Calculations on Ba2MnO3 (C2/c, no. 15) with r2SCAN+rVV10 (remark: not the ground state) yield a largest atomic spin magnetic moment of 3.815 μ_B.
Calculations on the (111) L12 MnPt3 surface (11.2 Å thick film) with revPBE yield a magnetic moment of 1.11 μB/atom.
Calculations on CaLi2 (I4/mmm, no. 139) with DFT-PBEsol yield an electronic density of states near the Fermi level (within about 0.2 eV) of 0.793 states/eV per atom and a mean magnitude of the group velocity on the Fermi surface of 5.129 10⁵ m/s.
With DFT-PBEsol, we obtain for the (010) ordered Ta0.5Nb0.5As0.5P0.5 surface (Imm2, no. 44) (5.1 Å thick film) a work function Φ of 4.54 eV.